{"compound": "LiNa₂OCl", "space_group": "P4/mmm, tetragonal", "method": "PET-MAD-S 1.6 (machine-learned potential)", "elastic tensor component C44 [GPa]": 32.01, "Hill-averaged Poisson ratio": 0.163, "v_L (polycrystal) [km/s]": 6.424, "transverse acoustic velocity v_T in polycrystalline form [km/s]": 4.077, "elastic Debye temperature θ_D [K]": 535.2}
{"compound": "Al₇AgY₂", "space_group": "P4̄m2, tetragonal", "method": "PET-MAD-S 1.6 (machine-learned potential)", "elastic tensor component C44 [GPa]": 23.63, "Hill-averaged Poisson ratio": 0.329, "v_L (polycrystal) [km/s]": 5.321, "transverse acoustic velocity v_T in polycrystalline form [km/s]": 2.686, "elastic Debye temperature θ_D [K]": 331.7}
{"compound": "RuCs₂ClBr₅", "space_group": "I4mm, tetragonal", "method": "PET-OMat-S (machine-learned potential)", "elastic tensor component C44 [GPa]": 6.16, "Hill-averaged Poisson ratio": 0.241, "v_L (polycrystal) [km/s]": 1.914, "transverse acoustic velocity v_T in polycrystalline form [km/s]": 1.117, "elastic Debye temperature θ_D [K]": 111.5}
{"compound": "Zn₂HgCdTe₄", "space_group": "P4̄2m, tetragonal", "method": "Stillinger-Weber (force field)", "elastic tensor component C44 [GPa]": 19.74, "Hill-averaged Poisson ratio": 0.329, "v_L (polycrystal) [km/s]": 3.352, "transverse acoustic velocity v_T in polycrystalline form [km/s]": 1.692, "elastic Debye temperature θ_D [K]": 179.8}
{"compound": "Mo₂W₂Ge₃Si₅", "space_group": "P4mm, tetragonal", "method": "SevenNet-l3i5 (machine-learned potential)", "elastic tensor component C44 [GPa]": 105.8, "Hill-averaged Poisson ratio": 0.313, "v_L (polycrystal) [km/s]": 6.229, "transverse acoustic velocity v_T in polycrystalline form [km/s]": 3.252, "elastic Debye temperature θ_D [K]": 446.2}
{"compound": "AuRb₂F", "space_group": "R3̄m, rhombohedral", "method": "SevenNet-0+D3(BJ) (machine-learned potential)", "elastic tensor component C44 [GPa]": 14.43, "Hill-averaged Poisson ratio": 0.315, "v_L (polycrystal) [km/s]": 2.622, "transverse acoustic velocity v_T in polycrystalline form [km/s]": 1.363, "elastic Debye temperature θ_D [K]": 143.6}
{"compound": "ZnBiAsO", "space_group": "R3̄m, rhombohedral", "method": "SevenNet-0 (machine-learned potential)", "elastic tensor component C44 [GPa]": 9.05, "Hill-averaged Poisson ratio": 0.401, "v_L (polycrystal) [km/s]": 3.480, "transverse acoustic velocity v_T in polycrystalline form [km/s]": 1.417, "elastic Debye temperature θ_D [K]": 177.5}
{"compound": "Fe", "space_group": "Fm-3m", "system": "at 5 GPa", "method": "DFT (r2SCAN)", "remark": "doubtful", "elastic tensor component C44 [GPa]": 282.9, "Hill-averaged Poisson ratio": 0.259, "v_L (polycrystal) [km/s]": 7.932, "transverse acoustic velocity v_T in polycrystalline form [km/s]": 4.523, "elastic Debye temperature θ_D [K]": 699.9, "measured": "Fe (Im-3m) at ambient pressure: longitudinal speed of sound = 5950 m/s (polycrystal, electrolytic); Fe (bcc, Im-3m) at ambient pressure: Debye temperature = 457 K (0 K, calorimetric); Fe (cubic) at ambient pressure: transverse speed of sound = 3.23 km/s (0 K); Fe (α, Im-3m) at ambient pressure: Poisson's ratio = 0.29 (298 K)"}
{"compound": "SiSb₂Se₄", "space_group": "R3̄m, rhombohedral", "method": "rev-vdW-DF2", "elastic tensor component C44 [GPa]": 30.23, "Hill-averaged Poisson ratio": 0.220}
{"compound": "Al₂Co", "space_group": "Fm3̄m, cubic", "method": "hybrid DFT (HSE06)", "elastic tensor component C44 [GPa]": 47.30, "Hill-averaged Poisson ratio": 0.322, "v_L (polycrystal) [km/s]": 6.789, "transverse acoustic velocity v_T in polycrystalline form [km/s]": 3.482, "elastic Debye temperature θ_D [K]": 475.5}
{"compound": "PtN₂O₂", "space_group": "R3̄m, rhombohedral", "method": "MACE-MPA-0+D3(BJ) (machine-learned potential)", "elastic tensor component C44 [GPa]": 8.39, "Hill-averaged Poisson ratio": 0.267}
{"compound": "NiAlSb", "space_group": "F-43m", "method": "DFT (LDA)", "elastic tensor component C44 [GPa]": 46.32, "Hill-averaged Poisson ratio": 0.333, "v_L (polycrystal) [km/s]": 5.139, "transverse acoustic velocity v_T in polycrystalline form [km/s]": 2.574, "elastic Debye temperature θ_D [K]": 336.4}